chalcopyrite SnZnAs2 [I-42d, tetragonal] | PBEsol (remark: without LO-TO splitting) | highest zone-center phonon frequency 239 cm-1
Al4NbMg [F-43m, cubic] | PBEsol+SOC | density of states within about 0.2 eV of the Fermi level 0.766 states/eV per atom
Pb5S2Se3 [Immm, orthorhombic] | HSE06 | volume 28.3 Å³/atom
Al2TaW5 [P-4m2, tetragonal] | r2SCAN | resistivity from phonons at 300 K (in the basal plane) 27.10 μΩ cm | resistivity from phonons at 300 K (along c) 30.55 μΩ cm | electron-phonon coupling constant λ 0.299 | electrons' mean free path at 300 K 7.446 nm
ZnCaSrN2 [I4mm, tetragonal] | r2SCAN | volume 17.7 Å³/atom
PbGe2Si5 [I-42m, tetragonal] | r2SCAN | formation energy 0.14 eV/atom
Tl3CO3F [P63/m] | PBEsol | hole mass (harmonic mean over directions) 1.913 m_e | shear modulus (Hill average) 6.65 GPa | Young's modulus (Hill average) 18.25 GPa | elastic constant C11 50.76 GPa | elastic constant C12 17.89 GPa | elastic constant C13 12.67 GPa
GaAu3Ca2 [Pmm2, orthorhombic] | r²SCAN+rVV10 | theoretical band gap 0.00 eV